Simulation summary

[HSE03] Ti5Al2CN2 [R-3m], neutral N vacancy, 40-atom cell: DOS near EF (about ±0.4 eV) = 0.374 states/eV per atom